Calculated properties

At the DD-PBE0 on HSE06 geometries level, Zn on Si's site next to interstitial Co in diamond cubic Si [Fd-3m] (charge -1, spin 1, about C3v symmetry, nucleus: Co with 1 Zn at 2.40 Å and 9 Si at 2.48 to 2.78 Å, part of the defect and with the most spin) (remark: not checked against measurements) shows a quadrupole coupling eQVzz/h of ⁵⁹Co of 14.7 MHz. According to hybrid DFT (HSE06), Co_B in c-BN (charge -1, spin 3/2, about Td symmetry, nucleus: Co with 4 N at 1.82 Å, part of the defect and with the most spin) (remark: not checked against measurements) has a quadrupole coupling eQVzz/h of ⁵⁹Co of 0.00 MHz. At the r2SCAN on HSE06 geometries level, Co_Hf in HfZrO4 [No. 7] (polar orthorhombic phase, Hf and Zr in alternate (001) planes, charge -2, spin 3/2, about C1 symmetry, nucleus: Co with 6 O at 2.08 to 2.28 Å, part of the defect and with the most spin) (remark: not checked against measurements) shows a quadrupole coupling eQVzz/h of ⁵⁹Co of -60.9 MHz.